When tetragonal Al2CoMo [P4/mmm, no. 123] is calculated with DFT-HSE06 (remark: not the ground state; doubtful), the D(E) averaged from about 0.2 eV below to about 0.2 eV above EF is 0.551 states/eV per atom, the average band velocity magnitude at EF is 4.053 10⁵ m/s, the second-order elastic constant C11 is 271.2 GPa, the second-order elastic constant C12 is 158.0 GPa, the second-order elastic constant C13 is 139.3 GPa and the second-order elastic constant C33 is 284.2 GPa.
We ran PET-OMat-S (machine-learned potential) on tetragonal NiMoGe2 [P4mm, no. 99] and found that its mean atomic volume is 15.8 Å³/atom.
When In5P3AsSb [Cm] (+1.5% biaxial strain in the (001) plane) is calculated with PET-MAD-S 1.6 (machine-learned potential), the mean atomic volume is 28.4 Å³/atom.
When full-Heusler AlFe2Nb is calculated with LAK, the computed direct band gap is 0.875 eV.
When orthorhombic RhIr3Fe2Ta2 [Fmmm, no. 69] is calculated with DFT-PBEsol, the net magnetic moment μ is 0.28 μ_B/atom.
When cubic AuNi7 [Fm-3m, no. 225] is calculated with DFT-r2SCAN, the mean atomic volume is 11.5 Å³/atom.
When Al4P2AsSb [Amm2] (+1.5% biaxial strain in the (001) plane, other dimensions held) is calculated with DFT-PBEsol, the computed band gap is 0.54 eV.
We ran PBEsol+DMFT on Ca4CdCuO6 [C2/m] and found that its largest paramagnetic-state d-shell local moment at long times is 0.759 μ_B and its instantaneous d-shell moment (maximum over sites) is 0.912 μ_B.
When orthorhombic Mg3HgSeTe3 [Amm2, no. 38] is calculated with DFT (LDA), the mean atomic volume is 31.4 Å³/atom.
We ran DFT (LDA) on rhombohedral Ti5W [R32, no. 155] and found that its D(E) averaged from about 0.2 eV below to about 0.2 eV above EF is 1.245 states/eV per atom.
When Zr2InN [P63/mmc] (+1% biaxial strain in the (11-20) plane) is calculated with PET-OMAD-S (machine-learned potential) (remark: without LO-TO splitting), the highest Γ-point phonon frequency is 519 cm⁻¹.
When trigonal Fe7Mn2 [P-31m, no. 162] is calculated with DFT-r2SCAN (remark: not the ground state; doubtful), the computed band gap is 0.00 eV.